MgIrP in Pnma, Al substituting for Mg, 1 in 8 / r2SCAN meta-GGA / lattice parameter a 6.364 angstrom / length of lattice vector b 3.800 angstrom / c lattice constant 7.331 angstrom / avg. dopant–NN distance (13 neighbors) 2.865 angstrom / ΔV/V (per-atom volumes) -0.209 %
GeO6Ti2 in P4_2/mnm / rigid-ion Morse (force field) / elastic stiffness c44 143.8 GPa / VRH Poisson's ratio 0.257 / longitudinal sound velocity v_l (polycrystalline) 9.460 km/s / transverse acoustic velocity v_T in polycrystalline form 5.409 km/s / Θ_D (elastic) 827.8 K
Hf5MoN6 in P-62m / DFT (PBEsol) / ΔE_f -1.61 eV atom⁻¹
Cd3Zn3S2Te4 in Pm / Stillinger-Weber (force field) / Θ_D (elastic) 231.1 K
AuIn2Pd (110) in P4/mmm, 7.0 Å film / DFT-LDA (remark: doubtful: the k-mesh, or the interpolation on it, may be too coarse) / DOS near E_F (about ±0.2 eV) 0.399 states/eV per atom
Ga2GeO5 in Pnnm / r2SCAN meta-GGA / onset of the high-absorption region (α ≥ 10/μm) 4.958 eV / reflectance at 589 nm 8.551 % / real part of the complex refractive index at 589 nm 1.827 / extinction coefficient at 589 nm 0.000 / real part of the complex refractive index at 193 nm 2.043 / extinction coefficient at 193 nm 0.418
Ge3Se4 (110) in C2/m, 3.6 Å film / DFT (PBEsol) (remark: doubtful) / DOS near E_F (about ±0.2 eV) 0.449 states/eV per atom
CdMg2Se4Zn (11-20) in P3m1, 8.3 Å film / r2SCAN+D3(BJ)-ATM / calculated minimum direct band gap 2.632 eV
CaO8Ta3 in Cm / MACE-MPA-0 (machine-learned potential) / Hill shear modulus 32.71 GPa / Hill-averaged Young's modulus 90.33 GPa / Γ-point frequency of the computational cell's topmost phonon branch 836.9 cm-1 / VRH Poisson's ratio 0.381 / longitudinal sound velocity v_l (polycrystalline) 5.053 km/s / transverse acoustic velocity v_T in polycrystalline form 2.217 km/s
B2W3 in P4/mbm, C-for-B substitution (C_B), 1 in 12 / r2SCAN+SOC (remark: doubtful: it includes the strain energy of another functional's geometry) / ΔE_sub 2.38 eV
BaGeZn, (11-20)-oriented film, about 9 Å thick, with La for the outermost Ba / DFT (PBEsol) / DOS near E_F (about ±0.2 eV) 0.725 states/eV per atom
Ti2VMoC4 in R3m, Hf substituting for Ti (site 1 of 2), 1 in 8 / r2SCAN+SOC (remark: doubtful: it includes the strain energy of another functional's geometry) / ΔE_sub 0.14 eV
LaPd3In2 in P63/mmc / r2SCAN+SOC / DOS near E_F (about ±0.4 eV) 0.497 states/eV per atom
PtVMoSe6 in Cm / r2SCAN+rVV10 / ΔE_f -0.59 eV atom⁻¹
Al3As6In4P in R3m, Ti-for-In substitution (Ti_In) (site 1 of 4), 1 in 12 / DFT (PBEsol) (remark: doubtful: it relaxed to a cell whose proportions differ from the given one's by over 8%) / calculated maximum bandgap in the neighbourhood of the Fermi energy 0.206 eV / calculated energy of the lowest unoccupied state relative to the highest occupied state 0.000 eV
AlInSe2 (010) in P-1, 10.1 Å film / TM (remark: doubtful: it includes the strain energy of another functional's geometry) / specific surface energy 0.23 J/m²
Ag2SiTe3 in Cm, Pb-for-Ag substitution (Pb_Ag), 1 in 12 / OFR2 (remark: doubtful: it includes the strain energy of another functional's geometry) / ΔE_sub 0.42 eV
Mo5Ta4Ti (110) in P4/mmm, 9.0 Å film / HSE06 hybrid DFT / work function φ 4.76 eV
Bi3Se2TeY6 (010) in C2/m, 6.4 Å film / DFT (PBEsol) / work function φ 3.40 eV
Hf2GaC in P63/mmc, (11-20) surface, 8.1 Å film / HSE06 hybrid DFT / DOS near E_F (about ±0.2 eV) 0.518 states/eV per atom
gadolinium disulfide (GdS2) in P2_1/c / DFT (PBEsol) / highest spin magnetic moment among all atomic sites 6.922 Bohr magnetons
AlO4W (100) in Cmmm, 12.7 Å film / DFT (PBEsol) / DOS near E_F (about ±0.2 eV) 0.138 states/eV per atom
SrMgAgSn2 in I-4m2, (100) surface, 6.9 Å film / r2SCAN meta-GGA / mean nearest-neighbor separation 2.927 angstrom / geometric slab thickness excluding atomic radii 5.308 angstrom / shortest interatomic distance 2.772 angstrom
chromium diarsenide (CrAs2) in Pnn2, neutral Cr vacancy (V_Cr), 36-atom cell / r2SCAN meta-GGA (remark: doubtful: the moment doesn't fit the electron count, so bands are partly filled on this k-mesh) / calculated energy of the lowest unoccupied state relative to the highest occupied state 0.000 eV